crystal; symmetry; system; functional; energy of formation [eV]
wolframite-type indium orthovanadate; P2/c; neutral vanadium monovacancy, V-rich; r²SCAN; 13.15